Calculated properties

Formula; Symmetry; System; Method; Theoretical energy gap [eV]
tetragonal Ga2 Ru2 Sc1; P4/mbm, tetragonal; (100) surface plane, film 3.5 angstroms in thickness; HSE06; 0.00